With r2SCAN+D3(BJ)-ATM, we obtain for Ag4O4STe (#198) an E_form of -0.8 eV atom⁻¹. With MACE-MPA-0 (machine-learned potential), we obtain for the (100) Ge3RuSr surface (#107) (13.3 Å film) a surface energy γ of 0.8 J/m^2. Calculations on a neutral carbon monovacancy (VC) (next to 1 Hf and 5 Ta) in C4HfTa3 (#139) (32-atom cell) with HSE06 hybrid DFT yield a mean density of states in a window of roughly ±0.4 eV centred on E_F of 0.255 states/eV per atom. Calculations on tungsten incorporated on the vanadium sublattice (W_V) (site 1 of 7) in MnV15 (#65) (1 in 30) with r2SCAN meta-GGA yield a lattice parameter along the a axis of 5.942 Å, a unit-cell edge length b of 8.399 Å, a c-axis length of 8.406 Å, an average nearest-neighbor distance at the 8-coordinate dopant site of 2.615 Å and a relative change in mean atomic volume of 0.638 %. Calculations on Cl substituting for S in BaCoSO (P21/m) (1 in 8) with HSE06 hybrid DFT yield a substitution energy of 0.6 eV. Calculations on an isolated sheet of Cl6Mg2Mn (#12) (2 layers) with rVV10 yield a m_h* (harmonic average over directions) of 1.552 m₀ and a largest atomic spin magnetic moment of 4.482 μB. With DFT (PBEsol), we obtain for Rh3Ta2 (#43) a mean density of states in a window of roughly ±0.2 eV centred on E_F of 0.698 states/eV per atom. With r2SCAN meta-GGA, we obtain for MoRu3V2 (#123) a mean density of states in a window of roughly ±0.4 eV centred on E_F of 1.034 states/eV per atom.